First-principles data

Task: estimate the DFT-PBEsol result for Hf3Ti2Sb3 [P63/mcm].
Answer: enthalpy of formation -0.6 eV atom⁻¹

Q: What does TM give for Rh2NiAl4 [#166] (remark: doubtful: it includes the strain energy of another functional's geometry)?
A: The enthalpy of formation is -0.8 eV atom⁻¹.

Task: estimate the PET-OMat-S (machine-learned potential) result for Fe2Al [#141].
Answer: enthalpy of formation -0.2 eV atom⁻¹

Task: estimate the DFT-PBEsol result for GdCo2B2C [#139].
Answer: enthalpy of formation -0.5 eV atom⁻¹

Task: estimate the DFT-PBEsol result for Sc2V2AsP3O16 [#8].
Answer: enthalpy of formation -2.4 eV atom⁻¹

Task: estimate the DFT-HSE06 result for In2SnO5 [Cmcm].
Answer: enthalpy of formation -1.6 eV atom⁻¹

Q: What does DFT-PBEsol give for K2Ag2TiS4 [#1]?
A: The enthalpy of formation is -0.9 eV atom⁻¹.

Q: What does DFT (LDA) give for Sc3RhNi2Ge3 [#38] (remark: doubtful: it includes the strain energy of another functional's geometry)?
A: The enthalpy of formation is -0.9 eV atom⁻¹.

Task: estimate the DFT-PBEsol result for Ta5Cu4Ge4 [#87].
Answer: enthalpy of formation -0.3 eV atom⁻¹

Q: What does BEEF-vdW give for SrPdP [#198] (remark: doubtful: it includes the strain energy of another functional's geometry)?
A: The enthalpy of formation is -1.0 eV atom⁻¹.

Q: What does SevenNet-l3i5 (machine-learned potential) give for YFePdSi2 [#119]?
A: The enthalpy of formation is -0.8 eV atom⁻¹.

Task: estimate the DFT (LDA) result for Fe2Se3 (iron(III) selenide) [#167] (remark: doubtful: it includes the strain energy of another functional's geometry).
Answer: enthalpy of formation -0.4 eV atom⁻¹

Task: estimate the rMS-RPBEl result for CuGaOS [#14] (remark: doubtful: it includes the strain energy of another functional's geometry).
Answer: enthalpy of formation -0.8 eV atom⁻¹

Q: What does optB88-vdW give for PbSnPo2 [#166] (remark: doubtful: it includes the strain energy of another functional's geometry)?
A: The enthalpy of formation is -0.2 eV atom⁻¹.

Task: estimate the DFT-PBEsol result for LuCuCoAsP [C2221].
Answer: enthalpy of formation -0.7 eV atom⁻¹

Q: What does DFT-PBEsol give for Gd3CuO6 [#2]?
A: The enthalpy of formation is -2.8 eV atom⁻¹.